Calculated properties

Formula	Space group	Case	Theory	Remark	Result
Sn2TeSe6	-	neutral Te-on-Sn antisite in a sheet, 27-atom cell, from the pure elements	r2SCAN	-	E_f 1.4 eV
InAu7Ge2	I4/mmm	(100) surface, 6.5 Å film	r2SCAN	doubtful: the cell's symmetry or starting geometry may have kept it from a lower structure	E_vac − EF 4.7 eV
Pb6S2Se3Te	P-1	neutral point defect V_Se (site 2 of 2), calculated in a cell of 36 atoms	BEEF-vdW	-	calculated largest spacing between adjacent energy levels near the Fermi level 0.406 eV; calculated E_LUMO − E_HOMO 0.406 eV
Ti3CrN4	Pmmm	-	HSE06	-	DOS within ~0.4 eV of EF 0.284 states/eV per atom; spin polarization around the Fermi energy -4.59 %; highest spin magnetic moment among all atomic sites 2.457 μB
AlBiO4	Cmmm	(100) face, film thickness 13.0 Å	r2SCAN	-	average nearest-neighbor distance 1.935 Å; geometric slab thickness excluding atomic radii 12.15 Å; shortest interatomic contact 1.829 Å
Mg2Pb4S5Se	Pmm2	neutral point defect V_S (site 2 of 5), calculated in a cell of 24 atoms	HSE06	-	calculated largest spacing between adjacent energy levels near the Fermi level 0.559 eV; calculated E_LUMO − E_HOMO 0.559 eV
ordered Mg0.5Cd0.5S	Pna21	(100) face, film thickness 10.6 Å	MS-PBEl	-	calculated lowest direct bandgap 2.787 eV
ScOI	-	isolated sheet	HSE06	-	electron affinity χ 3.3 eV
Rb2Zn3S4	Ibam	-	LDA	-	calculated largest spacing between adjacent energy levels near the Fermi level 2.412 eV; calculated E_LUMO − E_HOMO 2.412 eV
NaNiO6I	P312	neutral point defect V_O, calculated in a cell of 27 atoms	HSE06	-	calculated largest spacing between adjacent energy levels near the Fermi level 1.368 eV; calculated E_LUMO − E_HOMO 1.368 eV
ordered NiZr0.625Ti0.375	I4/mmm	-	SevenNet-l3i5 (machine-learned potential)	-	enthalpy of formation -0.3 eV per atom
CaGaI3	C2/m	(110) surface, 19.4 Å film	LDA	doubtful: it includes the strain energy of another functional's geometry	surface formation energy 0.2 J/m2